Calculated properties

rev-vdW-DF2 gives Mo(CO)2 adsorbed on Mo(110) precovered with 10.7 N per nm² (1.12 nm² cell) (remark: this method missed its lab check on clean surfaces; the surface itself rearranges; the layer has a lower arrangement that the search missed) an energy of formation from Mo(s), CH4(g), H2O(g) and H2(g) of 3.19 eV and a weakening of adsorption relative to the clean surface (positive if weaker) of 1.21 eV.